DFT results

crystal	space group	functional	result
Ti3Bi	Pm-3n	r2SCAN	density of states at the Fermi level with spin-orbit coupling 0.52 per eV per atom
La6PtBi2	P-62m	r²SCAN+rVV10	density of states at the Fermi level with spin-orbit coupling 0.74 per eV per atom
Hf4AuC2N	R-3m	r2SCAN	density of states at the Fermi level with spin-orbit coupling 0.38 per eV per atom
Bi2FePd3O8	P-1	r²SCAN+U	density of states at the Fermi level with spin-orbit coupling 0.22 per eV per atom
MoNi2Pt9	P4/mmm	r2SCAN	density of states at the Fermi level with spin-orbit coupling 1.01 per eV per atom
MgPd2Te	P4/mmm	r2SCAN	density of states at the Fermi level with spin-orbit coupling 0.31 per eV per atom
Ca3MnTa3N8	R-3m	r2SCAN	density of states at the Fermi level with spin-orbit coupling 0.17 per eV per atom; cohesive energy including spin-orbit coupling 5.94 eV per atom
Ba6S2I3Br	C2/m	r²SCAN+rVV10	density of states at the Fermi level with spin-orbit coupling 0.48 per eV per atom
TaNb2Au	P4mm	r2SCAN	density of states at the Fermi level with spin-orbit coupling 0.83 per eV per atom
La8Ir4Au	R-3m	r2SCAN	density of states at the Fermi level with spin-orbit coupling 0.84 per eV per atom
Sc3IrPd2	P4/mmm	r2SCAN	density of states at the Fermi level with spin-orbit coupling 0.52 per eV per atom
Hf6BP2	P-62m	r2SCAN	density of states at the Fermi level with spin-orbit coupling 0.23 per eV per atom; cohesive energy including spin-orbit coupling 6.36 eV per atom